Computed values

crystal  system  theory  remark  binding energy Eb vs. H_i located 8.5 Å into the Si (EF at mid-gap of Si, positive = bound) [eV]  binding energy EB in the n-type limit (EF at the Si CBM, reference: H interstitial 8.5 Å into the Si, positive means bound) [eV]
V_Si–H complex near the interface of Si3N4 on Si(001)  in the silicon, 1.2 Å away from interface 1  DFT-r2SCAN  one site in one model; includes a wider rearrangement of the stack; the carrier is trapped on other atoms nearby; not checked against measurements  3.01  3.11